Task: estimate the HSE06 + Boltzmann transport with a constant mean free path result for α-LuAlB$_4$ (r2SCAN structure, axes c < a < b) (remark: the same calculation in r2SCAN missed its lab check; the mean Hall coefficient's sign depends on the scattering that is assumed; so anisotropic that a polycrystal's value can lie far from the mean).
Answer: ordinary weak-field Hall coefficient at 295 K (negative if electron-like) (field along a) 5.85 ×10⁻¹⁰ m³/C, ordinary weak-field Hall coefficient at 295 K (negative if electron-like) (field along b) -0.867 ×10⁻¹⁰ m³/C, ordinary weak-field Hall coefficient at 295 K (negative if electron-like) (field along c) -5.43 ×10⁻¹⁰ m³/C and ordinary weak-field Hall coefficient at 295 K (negative if electron-like) (averaged over directions) -0.151 ×10⁻¹⁰ m³/C

Q: What does LAK + Boltzmann transport with a constant mean free path give for LiAg2Al (Fm-3m) (r2SCAN structure) (remark: the same calculation in r2SCAN missed its lab check)?
A: The ordinary weak-field Hall coefficient at 295 K (negative if electron-like) is 0.618 ×10⁻¹⁰ m³/C.

Q: What does r2SCAN + Boltzmann transport with a constant relaxation time give for orthorhombic Lu$_6$Ni$_2$Sn (Immm) (r2SCAN structure, axes a < b < c) (remark: this method missed its lab check on Hall coefficients for a constant mean free path)?
A: The ordinary weak-field Hall coefficient at 295 K (negative if electron-like) (field along a) is -2.52 ×10⁻¹⁰ m³/C, the ordinary weak-field Hall coefficient at 295 K (negative if electron-like) (field along b) is 1.64 ×10⁻¹⁰ m³/C, the ordinary weak-field Hall coefficient at 295 K (negative if electron-like) (field along c) is 10.9 ×10⁻¹⁰ m³/C and the ordinary weak-field Hall coefficient at 295 K (negative if electron-like) (averaged over directions) is 3.33 ×10⁻¹⁰ m³/C.

Task: estimate the LAK + Boltzmann transport with a constant relaxation time result for Ba3Cd2As4 (C2/m) (r2SCAN structure, axes b < c < a) (remark: the same calculation in r2SCAN missed its lab check on Hall coefficients for a constant mean free path; without dispersion, so weakly bound layers or chains may lie too far apart; its Fermi surface is small, so slight doping could change this greatly; it has a gap, or nearly one, in some functional, so may be no metal; a component's sign depends on the scattering that is assumed; so anisotropic that a polycrystal's value can lie far from the mean).
Answer: ordinary weak-field Hall coefficient at 295 K (negative if electron-like) (averaged over directions) 588 ×10⁻¹⁰ m³/C

Task: estimate the LAK + Boltzmann transport with a constant relaxation time result for cubic NbIr$_3$ (Pm$\bar{3}$m) (r2SCAN structure) (remark: the same calculation in r2SCAN missed its lab check on Hall coefficients for a constant mean free path).
Answer: ordinary weak-field Hall coefficient at 295 K (negative if electron-like) 3.40 ×10⁻¹⁰ m³/C

Task: estimate the r2SCAN + Boltzmann transport with a constant mean free path result for L10 PtZn (r2SCAN structure) (remark: this method missed its lab check).
Answer: ordinary weak-field Hall coefficient at 295 K (negative if electron-like) (field along a) -0.125 ×10⁻¹⁰ m³/C, ordinary weak-field Hall coefficient at 295 K (negative if electron-like) (field along c) 3.75 ×10⁻¹⁰ m³/C and ordinary weak-field Hall coefficient at 295 K (negative if electron-like) (averaged over directions) 1.17 ×10⁻¹⁰ m³/C

Task: estimate the HSE06 + Boltzmann transport with a constant relaxation time result for hexagonal Zr$_5$Sb$_3$P (P6$_3$/mcm) (r2SCAN structure) (remark: the same calculation in r2SCAN missed its lab check on Hall coefficients for a constant mean free path).
Answer: ordinary weak-field Hall coefficient at 295 K (negative if electron-like) (field along a) -4.30 ×10⁻¹⁰ m³/C, ordinary weak-field Hall coefficient at 295 K (negative if electron-like) (field along c) -13.1 ×10⁻¹⁰ m³/C and ordinary weak-field Hall coefficient at 295 K (negative if electron-like) (averaged over directions) -7.24 ×10⁻¹⁰ m³/C

Q: What does HSE06 + Boltzmann transport with a constant mean free path give for B2 ScCd (r2SCAN structure) (remark: the same calculation in r2SCAN missed its lab check)?
A: The ordinary weak-field Hall coefficient at 295 K (negative if electron-like) is 1.46 ×10⁻¹⁰ m³/C.

Q: What does HSE06 + Boltzmann transport with a constant mean free path give for tetragonal Li$_2$AuSn$_2$ (I4$_1$/amd) (r2SCAN structure) (remark: the same calculation in r2SCAN missed its lab check)?
A: The ordinary weak-field Hall coefficient at 295 K (negative if electron-like) (field along a) is 7.73 ×10⁻¹⁰ m³/C, the ordinary weak-field Hall coefficient at 295 K (negative if electron-like) (field along c) is 3.46 ×10⁻¹⁰ m³/C and the ordinary weak-field Hall coefficient at 295 K (negative if electron-like) (averaged over directions) is 6.31 ×10⁻¹⁰ m³/C.

Q: What does PBEsol + Boltzmann transport with a constant mean free path give for D024 ZrPd$_3$ (P6$_3$/mmc) (r2SCAN structure) (remark: the same calculation in r2SCAN missed its lab check; a component's sign depends on the scattering that is assumed)?
A: The ordinary weak-field Hall coefficient at 295 K (negative if electron-like) (field along a) is -1.65 ×10⁻¹⁰ m³/C, the ordinary weak-field Hall coefficient at 295 K (negative if electron-like) (field along c) is 18.3 ×10⁻¹⁰ m³/C and the ordinary weak-field Hall coefficient at 295 K (negative if electron-like) (averaged over directions) is 5.01 ×10⁻¹⁰ m³/C.

Task: estimate the r2SCAN + Boltzmann transport with a constant relaxation time result for L21 Rh$_2$CuSn (r2SCAN structure) (remark: this method missed its lab check on Hall coefficients for a constant mean free path).
Answer: ordinary weak-field Hall coefficient at 295 K (negative if electron-like) 3.21 ×10⁻¹⁰ m³/C

Task: estimate the r2SCAN + Boltzmann transport with a constant mean free path result for BaPtSn3 (I4mm) (r2SCAN structure) (remark: this method missed its lab check; the bands' parts of the mean Hall coefficient nearly cancel, so unequal scattering could change even its sign).
Answer: ordinary weak-field Hall coefficient at 295 K (negative if electron-like) (field along a) 0.420 ×10⁻¹⁰ m³/C, ordinary weak-field Hall coefficient at 295 K (negative if electron-like) (field along c) 7.09 ×10⁻¹⁰ m³/C and ordinary weak-field Hall coefficient at 295 K (negative if electron-like) (averaged over directions) 2.64 ×10⁻¹⁰ m³/C

Q: What does r2SCAN + spin-orbit coupling + Boltzmann transport with a constant mean free path give for tetragonal ScAg$_2$ (I4/mmm) (r2SCAN structure) (remark: the same calculation in r2SCAN missed its lab check; the mean Hall coefficient's sign depends on the scattering that is assumed)?
A: The ordinary weak-field Hall coefficient at 295 K (negative if electron-like) (field along a) is -1.56 ×10⁻¹⁰ m³/C, the ordinary weak-field Hall coefficient at 295 K (negative if electron-like) (field along c) is 3.21 ×10⁻¹⁰ m³/C and the ordinary weak-field Hall coefficient at 295 K (negative if electron-like) (averaged over directions) is 0.031 ×10⁻¹⁰ m³/C.

Task: estimate the r2SCAN + spin-orbit coupling + Boltzmann transport with a constant relaxation time result for tetragonal LaPt$_2$Ge$_2$ (P4/nmm) (r2SCAN structure) (remark: the same calculation in r2SCAN missed its lab check on Hall coefficients for a constant mean free path; so anisotropic that a polycrystal's value can lie far from the mean).
Answer: ordinary weak-field Hall coefficient at 295 K (negative if electron-like) (field along a) 2.28 ×10⁻¹⁰ m³/C, ordinary weak-field Hall coefficient at 295 K (negative if electron-like) (field along c) -0.974 ×10⁻¹⁰ m³/C and ordinary weak-field Hall coefficient at 295 K (negative if electron-like) (averaged over directions) 1.20 ×10⁻¹⁰ m³/C

Task: estimate the LAK + Boltzmann transport with a constant mean free path result for tetragonal CaCu$_2$Si$_2$ (I4/mmm) (r2SCAN structure) (remark: the same calculation in r2SCAN missed its lab check).
Answer: ordinary weak-field Hall coefficient at 295 K (negative if electron-like) (field along a) 1.09 ×10⁻¹⁰ m³/C, ordinary weak-field Hall coefficient at 295 K (negative if electron-like) (field along c) -0.066 ×10⁻¹⁰ m³/C and ordinary weak-field Hall coefficient at 295 K (negative if electron-like) (averaged over directions) 0.703 ×10⁻¹⁰ m³/C

Q: What does r2SCAN + spin-orbit coupling + Boltzmann transport with a constant relaxation time give for cubic La$_3$TlC (Pm$\bar{3}$m) (r2SCAN structure) (remark: the same calculation in r2SCAN missed its lab check on Hall coefficients for a constant mean free path)?
A: The ordinary weak-field Hall coefficient at 295 K (negative if electron-like) is 6.08 ×10⁻¹⁰ m³/C.